First-principles data

crystal & space group & functional & result & measured \\
\hline
Bi$_{4}$O$_{18}$Si$_{5}$Zr & Pm & HSE & calculated minimum direct band gap 5.17 eV; ρ 5.55 g cm⁻³; energy relative to the most stable decomposition products 60 meV atom⁻¹ & - \\
HfLa$_{2}$O$_{5}$ & Pnma & HSE & calculated minimum direct band gap 5.32 eV; calculated band gap with SOC 5.31 eV; ρ 7.19 g cm⁻³; energy relative to the most stable decomposition products 27 meV atom⁻¹ & - \\
Ra4GeSiSe8 & Pmc21 & HSE & calculated minimum direct band gap 2.55 eV & - \\
Sr2Cu2CoO2Se2 & I4/mmm & HSE & calculated minimum direct band gap 2.32 eV & - \\
Cu2CdSnTe2S2 & C2 & HSE & calculated minimum direct band gap 0.91 eV; calculated band gap with SOC 0.80 eV & - \\
kesterite Ag$_{2}$GeS$_{4}$Zn & - & HSE & calculated minimum direct band gap 2.17 eV; calculated band gap with SOC 2.16 eV; ρ 4.59 g cm⁻³; energy relative to the most stable decomposition products -19 meV atom⁻¹ & Ag2GeS4Zn (tetragonal): density 4.6799 g/cm³ (calculated from X-ray lattice parameters); Ag2GeS4Zn (tetragonal, I-42m): band gap 2.5 eV \\
ZnBe3Te4 & I-42m & HSE & calculated minimum direct band gap 2.76 eV; calculated band gap with SOC 2.45 eV & - \\
AgCuHgS$_{4}$Si & I$\bar{4}$ & HSE & calculated minimum direct band gap 1.46 eV; calculated band gap with SOC 1.45 eV & - \\
Li$_{3}$PaSe$_{4}$ & P2/c & HSE & calculated minimum direct band gap 2.30 eV & - \\
PbPtSe & P213 & HSE & calculated minimum direct band gap 0.43 eV & - \\
AlInMgTe$_{4}$ & I$\bar{4}$ & HSE & calculated minimum direct band gap 2.44 eV; calculated band gap with SOC 2.00 eV; ρ 4.69 g cm⁻³; energy relative to the most stable decomposition products -4 meV atom⁻¹ & - \\
Na$_{2}$NbO$_{12}$PSi$_{2}$Zr & Cc & HSE & calculated minimum direct band gap 4.59 eV & - \\